* germanium diselenide (GeSe2) in #92: vdW-DF3-opt1 E_f -0.2 eV/atom; vs experiment: GeSe2 (phase not stated): formation enthalpy = -93.2 kJ/mol (single crystal, 298.15 K, mean of two discrepant calorimetric methods, uncertainty 12 kJ/mol, fluorine combustion)
* In3Se2S2 in #12: GGA-PBEsol E_f -0.5 eV/atom